First-principles data

harmonic transition-state theory on r2SCAN+rVV10//rev-vdW-DF2 predicts that SiI3* → SiI2* + I* on the Si-terminated (10-11) surface of hexagonal MoSi2 (remark: the same calculation in rev-vdW-DF2 missed its lab check on barriers; the surface itself rearranges; further bonds break past the saddle) has a base-10 logarithm of the per-site reverse rate constant in s⁻¹ at 300 °C and unit coverages of 4.8.
harmonic transition-state theory on RPBE//rev-vdW-DF2 gives the dissociation of adsorbed SiH3Cl into adsorbed SiH3 and Cl on the I-covered, Si-terminated TaSi2(10-12) surface (6.5 I nm⁻²) (slab cell with a surface area of 1.53 nm²) (remark: the surface itself rearranges; the layer rearranges into a higher form than its reference, and a lower one may exist; an adsorbed state may be short-lived; the barrier may be far too high, as the path may not begin at the reactant's lowest pose; the search may have missed a lower arrangement of the layer) a base-10 logarithm of the per-site reverse rate constant in s⁻¹ at 300 °C and unit coverages of 6.6.
harmonic transition-state theory on RPBE//rev-vdW-DF2 predicts that the dissociation of adsorbed Si3H8 into adsorbed SiH3SiH2SiH2 and H on the Br-covered, Si-terminated NbSi2(10-12) surface (6.5 Br nm⁻²) (slab cell with a surface area of 1.53 nm²) (remark: the surface itself rearranges; an adsorbed state may be short-lived; the layer rearranges into a higher form than its reference, and a lower one may exist; the barrier may be far too high, as the top wasn't joined to the reactant; getting through the layer probably has a higher barrier; no saddle, as the path falls straight to the products) has a base-10 logarithm of the per-site reverse rate constant in s⁻¹ at 300 °C and unit coverages of 10.2.
harmonic transition-state theory on RPBE//rev-vdW-DF2 gives the reaction SiHCl3* → SiHCl2* + Cl* on Si-terminated Mo3Si(110) precovered with 5.9 I per nm² (1.35 nm² cell) (remark: an adsorbed state may be short-lived; the layer rearranges into a higher form than its reference, and a lower one may exist; only an estimate, as no saddle converged) a base-10 logarithm of the per-site reverse rate constant in s⁻¹ at 300 °C and unit coverages of 10.2.
harmonic transition-state theory on optB88-vdW//rev-vdW-DF2 predicts that the surface step HI* + O* → OH* + I* over Si/Ti-terminated Ti5Si3(0001) (remark: the same calculation in rev-vdW-DF2 missed its lab check on barriers; the program warned about an electronic state; the barrier may be far too high, as the path may not begin at the reactant's lowest pose) has a base-10 logarithm of the per-site reverse rate constant in s⁻¹ at 300 °C and unit coverages of 0.0.
harmonic transition-state theory on RPBE//rev-vdW-DF2 gives the step H2* + F* → HF* + H* on Rh(111) with a preadsorbed F coverage of 11.9 nm⁻² (slab cell with a surface area of 1.01 nm²) (remark: an adsorbed state may be short-lived) a base-10 logarithm of the per-site reverse rate constant in s⁻¹ at 300 °C and unit coverages of -4.1.
harmonic transition-state theory on RPBE//rev-vdW-DF2 gives the reaction SiH3CH3* → SiH2CH3* + H* on Si-terminated PtSi(011) (axes b < a < c) precovered with 7.6 F per nm² (slab cell with a surface area of 1.58 nm²) (remark: the surface itself rearranges; the layer rearranges into a lower form than its reference; an adsorbed state may be short-lived; the layer has a lower arrangement that the search missed; the saddle has no imaginary mode on a rigid slab; counts from the reactant's rearranged layer; the top may be too high, as its layer is in a higher form than the reactant's; may include a further rebuilding of the surface) a base-10 logarithm of the per-site reverse rate constant in s⁻¹ at 300 °C and unit coverages of 8.6.
harmonic transition-state theory on r2SCAN+rVV10//rev-vdW-DF2 gives the breakdown of surface-bound SiH3SiH2SiH2 to adsorbed SiH2SiH2 and SiH3 fragments on (010)-oriented ScSi (Sc/Si surface termination, unit cell edges c < a < b) (remark: the same calculation in rev-vdW-DF2 missed its lab check on barriers) a base-10 logarithm of the per-site reverse rate constant in s⁻¹ at 300 °C and unit coverages of 3.4.
harmonic transition-state theory on optB88-vdW//rev-vdW-DF2 gives SiH2Cl2* → SiH2Cl* + Cl* on Ni/Si-terminated NiSi(111) with 1.9 (EtCp) per nm² already adsorbed (slab cell with a surface area of 1.54 nm²) (remark: the same calculation in rev-vdW-DF2 missed its lab check on clean surfaces' barriers; only an estimate, as no saddle converged) a base-10 logarithm of the per-site reverse rate constant in s⁻¹ at 300 °C and unit coverages of -2.1.
harmonic transition-state theory on r2SCAN+rVV10//rev-vdW-DF2 predicts that the dissociative step H2* → 2 H* on the Ru(10-15) slab precovered to 1.8 dmpd nm⁻² (1.69 nm² cell, dmpd: 2,4-dimethylpentadienyl) (remark: the same calculation in rev-vdW-DF2 missed its lab check on clean surfaces' barriers) has a base-10 logarithm of the per-site reverse rate constant in s⁻¹ at 300 °C and unit coverages of 6.1.
harmonic transition-state theory on rev-vdW-DF2 gives the reaction SiH3Cl* → SiH3* + Cl* on Si-terminated IrSi(011) (axes b < a < c) precovered with 5.1 F per nm² (1.57 nm² cell) (remark: this method missed its lab check on clean surfaces' barriers) a base-10 logarithm of the per-site reverse rate constant in s⁻¹ at 300 °C and unit coverages of -8.6 and a log10 of the reactive uptake coefficient at 300 °C, excluding site blocking by the layer of -13.6.
harmonic transition-state theory on rev-vdW-DF2 gives the reaction of adsorbed hfac with adsorbed H2O to give adsorbed Hhfac and adsorbed OH on Ir(100) (Hhfac: hexafluoroacetylacetone (enol), hfac: hexafluoroacetylacetonate) (remark: this method missed its lab check on barriers) a base-10 logarithm of the per-site reverse rate constant in s⁻¹ at 300 °C and unit coverages of 9.0.
harmonic transition-state theory on r2SCAN+rVV10//rev-vdW-DF2 gives SiH2I2(ads) → SiH2I(ads) + I(ads) on clean Si-terminated ZrSi2(021), axes c < a < b (remark: the same calculation in rev-vdW-DF2 missed its lab check on barriers; a pose with a barely broken bond is lower) a base-10 logarithm of the per-site reverse rate constant in s⁻¹ at 300 °C and unit coverages of -5.0.
harmonic transition-state theory on rev-vdW-DF2 predicts that the CoCl2* + H* → CoCl* + HCl* step on the (100) surface of CoSi, Co/Si-terminated and precovered with 15.4 H per nm² (slab cell with a surface area of 1.17 nm²) (remark: this method missed its lab check on clean surfaces' barriers; the program warned about an electronic state; no saddle, and the path may rise further) has a base-10 logarithm of the per-site reverse rate constant in s⁻¹ at 300 °C and unit coverages of 4.6.
harmonic transition-state theory on optB88-vdW//rev-vdW-DF2 predicts that the elementary step SiH2F2* + * → SiH2F* + F* on Pt(111) (remark: the same calculation in rev-vdW-DF2 missed its lab check on barriers; it probably has a faster way to split; only an estimate, as no saddle converged; a reactant or product has no intact minimum) has a base-10 logarithm of the per-site reverse rate constant in s⁻¹ at 300 °C and unit coverages of 13.1.
harmonic transition-state theory on rev-vdW-DF2 predicts that bond scission in adsorbed SiBr2I2 yielding SiBrI2* + Br* on the Si/Ti-terminated (131) plane of the C54 polymorph of TiSi2 (Miller indices for a < b < c) (remark: this method missed its lab check on barriers; it probably has a faster way to split; an earlier saddle may be higher; a reactant or product has no intact minimum) has a base-10 logarithm of the per-site reverse rate constant in s⁻¹ at 300 °C and unit coverages of 0.5.
harmonic transition-state theory on rev-vdW-DF2 gives HCN* → CH* + N* on Si-terminated tetragonal WSi2(112) with 14.5 preadsorbed Si atoms/nm² (slab cell with a surface area of 1.24 nm²) (remark: this method missed its lab check on clean surfaces' barriers; the surface itself rearranges; the search may have missed a lower arrangement of the layer) a base-10 logarithm of the per-site reverse rate constant in s⁻¹ at 300 °C and unit coverages of -5.9 and a log10 γ at 300 °C, γ = reaction probability per gas-surface collision of 0.0.
harmonic transition-state theory on optB88-vdW//rev-vdW-DF2 predicts that the reaction TaH(NH2)Cp2* → Ta(NH2)Cp2* + H* on N-terminated ε-TaN(10-11) (remark: the same calculation in rev-vdW-DF2 missed its lab check on barriers) has a base-10 logarithm of the per-site reverse rate constant in s⁻¹ at 300 °C and unit coverages of 1.7.
harmonic transition-state theory on RPBE//rev-vdW-DF2 predicts that Al(CH3)3F(ads) → Al(CH3)3(ads) + F(ads) on RuAl(110) with mixed Al/Ru termination (remark: only an estimate, as no saddle converged) has a base-10 logarithm of the per-site reverse rate constant in s⁻¹ at 300 °C and unit coverages of 9.9.
harmonic transition-state theory on rev-vdW-DF2 gives the surface step Si3H8* → SiH3SiH2SiH2* + H* on the Ni termination of δ-Ni2Si(100) (cell axes b < a < c) covered beforehand with 5.7 CO per nm² (slab cell with a surface area of 1.05 nm²) (remark: this method missed its lab check on clean surfaces' barriers; the layer rearranges into a higher form than its reference, and a lower one may exist) a base-10 logarithm of the per-site reverse rate constant in s⁻¹ at 300 °C and unit coverages of 9.7 and a log10 of the reactive uptake coefficient at 300 °C, excluding site blocking by the layer of 0.0.
harmonic transition-state theory on optB88-vdW//rev-vdW-DF2 gives the reaction Cu(cyclo[CH2CH2CHCHCH2CHCHCH])(hfac)* → Cu(hfac)* + cyclo[CH2CH2CHCHCH2CHCHCH]* on Al/Cu-terminated θ-CuAl2(101) (hfac: hexafluoroacetylacetonate) (remark: the same calculation in rev-vdW-DF2 missed its lab check on barriers) a base-10 logarithm of the per-site reverse rate constant in s⁻¹ at 300 °C and unit coverages of 7.1.
harmonic transition-state theory on r2SCAN+rVV10//rev-vdW-DF2 gives the reaction SiH4* + Cl* → SiH3* + HCl* on Ru/Si-terminated CsCl-type RuSi(110) precovered with 7.2 Cl per nm² (slab cell with a surface area of 0.97 nm²) (remark: the same calculation in rev-vdW-DF2 missed its lab check on clean surfaces' barriers; an adsorbed state may be short-lived; the surface itself rearranges; the layer rearranges into a higher form than its reference, and a lower one may exist) a base-10 logarithm of the per-site reverse rate constant in s⁻¹ at 300 °C and unit coverages of 5.9.
harmonic transition-state theory on rev-vdW-DF2 predicts that Mo(PF3)6* → Mo(PF3)5* + PF3* on Mo(110) precovered with 4.6 N atoms/nm² (slab cell with a surface area of 1.75 nm²) (remark: this method missed its lab check on clean surfaces' barriers; the layer rearranges into a higher form than its reference, and a lower one may exist; an adsorbed state may be short-lived; the search may have missed a lower arrangement of the layer; only an estimate, as no saddle converged) has a base-10 logarithm of the per-site reverse rate constant in s⁻¹ at 300 °C and unit coverages of -23.0.
harmonic transition-state theory on optB88-vdW//rev-vdW-DF2 predicts that the dissociation of adsorbed SiH4 into adsorbed SiH3 and H on the Co-covered, Si-terminated CoSi2(111) surface (5.4 Co nm⁻²) (slab cell with a surface area of 1.12 nm²) (remark: the same calculation in rev-vdW-DF2 missed its lab check on clean surfaces' barriers; no saddle was found on the path) has a base-10 logarithm of the per-site reverse rate constant in s⁻¹ at 300 °C and unit coverages of 7.3 and a log10 γ at 300 °C, γ = reaction probability per gas-surface collision of 0.0.